Calculated properties

Task: estimate the r2SCAN ΔSCF on r2SCAN+rVV10 geometries result for a surface Co atom (bonded to 9 Co, and to F of the adsorbate; level with the adsorbate-free surface's top heavy atom; one of 6 alike) beside reacted SF4 (split into F2S (on Co) and 2 × F (on Co)) on bare Co(0001) slab (surface coverage 1.19 nm⁻²) (remark: its lab check passed, but had no case like this; other products may be lower; about the mean of a spin-split line).
Answer: core-level Co 2p3/2 binding-energy shift (relative to the substrate's own line) -0.05 eV, initial-state part of the Co 2p3/2 shift (relative to the substrate's own line) -0.11 eV and final-state (screening) part of the Co 2p3/2 shift (relative to the substrate's own line) 0.06 eV

Q: What does PBEsol ΔSCF on r2SCAN+rVV10 geometries give for a Co atom (in C11H10Co2O5; bonded to 5 C and Co) of the adsorbed product of the step CCTBA → CO* + C11H10Co2O5* (CCTBA dissociates at its Co-C bond) on bare Ir(111) slab (surface coverage 0.98 nm⁻²) (remark: not checked against measurements; the product may have lower forms; a charge-transfer final state, so the main line may lie higher; less sure for a transition metal in a compound)?
A: The core-level Co 2p3/2 binding-energy shift (relative to Co bonded to 5 C and Co in gaseous CCTBA, after adding the adsorbate-free surface's work function) is -1.52 eV.